Crystal; System; Method; Remark; Energy of the molecule beside the bond before it reacts (relative to the free gas and the empty glass) [eV]
hydrogenated amorphous silicon carbonitride (SiCN:H) with 21% H (modelled as Si46N32C26H28); reaction Si-H + HBr → Si-Br + H2 of one molecule with one Si-H bond, at one 1.5 Å bond picked as typical, with the attacked Si bonded to H at 1.50, C at 1.82, C at 1.84 and C at 1.88 Å, and the leaving H to 1 Si; PBE0-D3(BJ) on r²SCAN+rVV10 geometries; "not checked against measurements; the glass is a bond-switching model; other bonds change too; this glass's gap and easiest reactions may be those of defects"; 0.84
organosilicate glass (SiCOH) with one methyl group to three Si (modelled as Si30C10O55H30); reaction Si-CH3 + HBr → Si-Br + CH4 of one molecule with one Si-CH3 bond, at one 1.83 Å bond picked as typical, with the attacked Si bonded to 3 O and 1 C, and the leaving C to 3 H and 1 Si at angles of 110°, 111° and 111° to the bond; r²SCAN+rVV10; "not checked against measurements; the glass is a bond-switching model"; -0.15
amorphous GeS2; reaction S-S + CH3OH → S-OCH3 + H-S of one molecule with one S-S bond, at one 2.05 Å bond picked as typical, with the attacked S bonded to 1 S and 1 Ge, and the leaving S to 1 S and 1 Ge at an angle of 101° to the bond; r²SCAN on r²SCAN+rVV10 geometries; "not checked against measurements; a learned potential made the glass"; 0.08
amorphous LaAlO3; reaction Al-O + H2 → Al-H + H-O of one molecule with one Al-O bond, at one 1.76 Å bond picked as typical, with the attacked Al bonded to 4 O, and the leaving O to 2 Al and 1 La at angles of 113° and 125° to the bond; r²SCAN+rVV10; "not checked against measurements; a learned potential made the glass; other bonds change too; the search is unsure in glasses with a metal"; 0.95
amorphous SiOCN with 11 at.% H (Si40O40N18C10H14 model); reaction Si-C + CH3OH → Si-OCH3 + H-C of one molecule with one Si-C bond, attack at the Si of one SiO1C3 unit, 1.84 Å bond taken as typical, leaving C attached to 2 H and 2 Si at 105°, 109° and 114° to this bond; r²SCAN+rVV10; "not checked against measurements; the glass is a bond-switching model"; -0.81
glassy SiO_x at x = 1.75 (Si40O70 structural model); reaction Si-O + HBr → Si-Br + H-O of one molecule with one Si-O bond, single site selected for low ETS, d(Si–O) = 1.63 Å, θ(Si–O–Si) = 129°, attacked Si bonded to 3 O + 1 Si, leaving O to 2 Si; PBE0-D3(BJ) on r²SCAN+rVV10 geometries; "not checked against measurements; the glass is a bond-switching model"; -0.44
InGaZnO4 glass; reaction In-O + H2 → In-H + H-O of one molecule with one In-O bond, one scissile bond of 2.2 Å picked for a low-energy TS, attacked In centre bearing 5 O, departing O bearing 2 Zn and 2 In at 103°, 104° and 105° to the scissile bond; r²SCAN+rVV10; "not checked against measurements; a learned potential made the glass; other bonds change too; the search is unsure in glasses with a metal; includes a lasting rearrangement of the glass"; 0.93
WO3 glass; reaction W-O + HCl → W-Cl + H-O of one molecule with one W-O bond, at one 1.7 Å bond picked for a low transition state, with the attacked W bonded to 5 O, and the leaving O to 1 W; PBE0-D3(BJ) on r²SCAN+rVV10 geometries; "not checked against measurements; a learned potential made the glass; its cells are open ones, with large voids; the search is unsure in glasses with a metal"; -0.37
Si32C16O48H32 model of organosilicate glass (SiCOH) in which one bridge in four is CH2; reaction Si-O + CH3OH → Si-OCH3 + H-O of one molecule with one Si-O bond, one representative site, d(Si–O) = 1.62 Å, ∠Si–O–Si = 133°, attacked Si bound to 3 O + 1 C, leaving O to 2 Si; PBE0-D3(BJ) on r²SCAN+rVV10 geometries; "not checked against measurements; the glass is a bond-switching model"; -0.66
amorphous Si40C44H60 (SiC:H, [H] = 42 at.%); reaction Si-C + HCl → Si-Cl + H-C of one molecule with one Si-C bond, at a representative 1.88 Å Si–C bond, with the attacked Si coordinated by 4 C, and the leaving C by 2 H and 2 Si at 107°, 108° and 111° to that bond; r²SCAN+rVV10; "not checked against measurements; the glass is a bond-switching model"; -0.33
amorphous GeSe; reaction Ge-Se + NH3 → Ge-NH2 + H-Se of one molecule with one Ge-Se bond, at one 2.5 Å bond picked for a low transition state, with the attacked Ge bonded to 2 Se, and the leaving Se to 2 Ge at an angle of 93° to the bond; r²SCAN on r²SCAN+rVV10 geometries; "not checked against measurements; a learned potential made the glass"; -0.30
Si4O5N2 glass; reaction Si-O + HCl → Si-Cl + H-O of one molecule with one Si-O bond, one representative site, d(Si–O) = 1.62 Å, ∠Si–O–Si = 124°, attacked Si bound to 3 O + 1 N, leaving O to 2 Si; r²SCAN+rVV10; "not checked against measurements; a learned potential made the glass"; -0.11